Crystal & Symmetry & Case & Method & Remark & Net spin on the atom (in its Voronoi cell) [electrons] \\
\hline
HZO & Pc, monoclinic & La atom occupying a Zr lattice site paired with a Sc atom occupying a Hf lattice site, polar orthorhombic phase, Hf and Zr in alternate (001) planes, charge -1, spin 1/2, about C1 symmetry, nucleus: La with 8 O at 2.30 to 2.93 Å, part of the defect, 2.31 Å from the atom with the most spin & r2SCAN on HSE06 geometries & this charge is never the stable one & 0.034 \\